{"formula": "Q³ α-cristobalite SiO2(101) surface (4.9 SiOH nm⁻²)", "case": "band of the symmetric C-H stretch of CH3 bonded to Si (3 modes per cell) at the reacting site before the step O-SiMe3* + HfCl4 → O-HfCl3* + SiMe3Cl (earlier: SiMe3(NMe2) binds at O-H and loses NMe2 as HNMe2), simulation cell of 1.6 nm²", "xc": "rev-vdW-DF2", "avg. bond length (stretching bonds) [Å]": 1.103}
{"formula": "bare (0001) surface of β-Si3N4", "case": "band of the C-H stretch of CH3 bonded to N (the higher in wavenumber of 2 such; one mode per cell) at the reacting site after the step SiMe3(NMe2) → SiMe3* + NMe2*, simulation cell of 1.5 nm²", "xc": "r²SCAN+rVV10", "remark": "the product may have lower forms", "avg. bond length (stretching bonds) [Å]": 1.094, "bond-parallel Cartesian force constant k_∥ between the two bonded atoms [eV/Å²]": 29.2}
{"formula": "clean silicon (100) surface with p(2×2) dimer buckling", "case": "band of the symmetric C-H stretch of CH3 bonded to N (5 modes per cell) at the reacting site after the step HfCp(NMe2)3 → Hf(C5H5)(NMe2)2* + NMe2*, simulation cell of 1.2 nm²", "xc": "rev-vdW-DF2", "remark": "the product may have lower forms", "avg. bond length (stretching bonds) [Å]": 1.108}